{"compound": "wurtzite BeO", "space_group": "P63mc", "system": "N on O's site, with the pure elements as reservoirs", "method": "rev-vdW-DF2 with HSE06 band edges", "remark": "not checked against measurements", "defect formation energy E^f for a mid-gap Fermi level [eV]": 4.33, "most stable charge state with the Fermi level at midgap [e]": -1}
{"compound": "cell of 16 MgO formula units in the NaCl structure with 4 Be substituting for Mg", "system": "single SQS, (001) film under +2% biaxial strain, space group P1", "method": "LDA", "remark": "not checked against measurements", "deformation energy vs. the unstressed lattice [meV per formula unit]": 11.0, "in-plane stress (σxx + σyy)/2 (tensile positive) [GPa]": 4.8}